First-principles data

With GGA-PBEsol, we obtain for a (110)-oriented film of MgZrAg (thickness ≈ 12 Å, indices referred to the ordered cell, Au substituted for the outermost Ag) a near-Fermi-level density of states (DOS, window half-width ≈ 0.2 eV) of 0.685 states/eV per atom.